First-principles data

r2SCAN predicts that TaMgO (space group C2/m) has a magnetization M of 0.00 μB per atom. r2SCAN predicts that SnPd₆GeSb (space group P6̄) has a K_0 of 148 GPa. r2SCAN predicts that the (010) surface of Al2SiO5 (space group Pbam) has a surface energy of 1.62 J m-2. r²SCAN+U gives the (112̄0) face of VBe₄O₅ (space group P3m1) a surface energy of 1.16 J m-2. r2SCAN predicts that GaCr₈Mg₂LiC₄ (space group Ama2) has a largest site-resolved magnetic moment of 2.07 Bohr magnetons, a saturation magnetization of 0.00 T, a magnitude of the spin polarisation of the Fermi-level density of states of 0.00 % and a min(E_non-FM) − E_FM of -95 meV per magnetic atom. r²SCAN+D4 predicts that the (101̄4) face of Ir₂Si₃Te₃ (space group R3̄) has a surface energy of 1.20 J m-2. r²SCAN+U predicts that BaLaFeMoO6 (space group Amm2) has a V/N of 13.0 A^3/atom. r2SCAN predicts that GaBa₂O₃ (space group P2₁) has a V/N of 20.0 A^3/atom. r²SCAN with spin-orbit coupling in second variation predicts that MnLa₂N₂ (space group I4/mmm) has an orbital magnetic moment of the most magnetic atom (r2SCAN) of -0.001 Bohr magnetons. r2SCAN gives AlMn₅WTa₂ (space group Imma) a V/N of 13.9 A^3/atom. r2SCAN gives Nb₂La₃Ge₂ (space group P4/mmm) a magnetization M of 0.00 μB per atom. r2SCAN predicts that RuNaSiO₅ (space group C2/c) has a G of 67 GPa and a Young's modulus of 168 GPa. r²SCAN+DMFT at 600 K with a fixed double counting, paramagnetic gives MoTi₂ (space group I4/mmm) (double counting: fixed, bands: r2scan, kelvin: 600) a theoretical paramagnetic-phase band gap from dynamical mean-field theory of 0.0 eV, a DMFT mass renormalization of 1.15, a largest dynamically screened local magnetic moment along a single axis in the paramagnetic phase (DMFT) of 0.16 Bohr magnetons and a maximum DMFT instantaneous local moment √⟨m_z²⟩ of 1.71 Bohr magnetons. r2SCAN predicts that CuTa₂B₂ (space group C2/m) has a formation energy per atom of -0.67 eV per atom. r²SCANh gives Tc₈AlLi₅N₁₆ (space group C2/m) a ρ_calc of 6.34 g/cc and an energy above the convex hull of competing phases of 47 meV per atom. r2SCAN gives ZnTaN2 (space group Immm) a V/N of 16.3 A^3/atom. r²SCAN+rVV10 gives Ag4PtSe3 (space group I4/m) a formation energy per atom of -0.01 eV per atom. r²SCAN, under hydrostatic pressure gives Ca₂Si (space group Fm3̄m) a bulk modulus under hydrostatic pressure of 39 GPa. r2SCAN gives Mn₃CrBa₂P₄ (space group P4₂/mcm) a formation energy per atom of -0.99 eV per atom. r²SCAN+U predicts that the (100) face of V₇Mg₃Si₅O₂₀ (space group C2/m) (remark: may be polar) has a surface energy of 2.06 J m-2. r²SCAN+rVV10 predicts that Ga4Bi3Sb (space group P-43m) has a G of 26 GPa and a Young's modulus of 67 GPa. r2SCAN predicts that Lu3CuO5 (space group P21/m) has a theoretical bandgap of 2.65 eV. HSE06 predicts that UFe₆O₁₂ (space group R3̄) has a theoretical bandgap of 3.17 eV. r²SCAN+rVV10 predicts that RuPbTeO₆ (space group P3̄1c) has a K_0 of 106 GPa. r²SCAN+rVV10 predicts that Ca2PbSnTeSe3 (space group R3m) has a ρ_calc of 5.66 g/cc, an energy above the convex hull of competing phases of 46 meV per atom and a cohesive energy of 4.07 eV per atom. r2SCAN gives ReLuN₃ (space group Pnma) a magnetization M of 0.00 μB per atom. r2SCAN predicts that the (0001) face of AlMn₃NaO₈ (space group R3̄m) has a surface energy of 0.32 J m-2. HSE06 gives K₂GeSiB₆ (space group R3m) a theoretical E_g^dir of 3.29 eV. r²SCAN+DMFT at 600 K with a fixed double counting, paramagnetic predicts that MnReC (space group P6₃mc) (double counting: fixed, bands: r2scan, kelvin: 600) has a theoretical paramagnetic-phase band gap from dynamical mean-field theory of 0.0 eV and a DMFT mass renormalization of 1.21. r²SCAN+U gives Rh₂GaFe₃O₉ (space group P6₃/mcm) an E(trial's own order) − E(lowest order found, collinear or not) of 20.9 meV per magnetic atom, an energy gain of noncollinear order at fixed geometry of 23.9 meV per magnetic atom, a spin-spin angle θ_ij of the nearest noncollinear pair of 120 degrees, an energy gain of noncollinear order over the lowest collinear state of 20.9 meV per magnetic atom, an energy lowering from the most stable planar or collinear to a non-coplanar spin structure of 0.0 meV per magnetic atom and an E_FM − E_min (minimum over collinear and non-collinear orders) of 297 meV per magnetic atom. LAK predicts that K3Na2SiP3 (space group Cmce) has a V/N of 25.3 A^3/atom. r2SCAN gives the (101) face of D1a Ni₄W (spin-restricted) a work function Φ of 4.74 eV.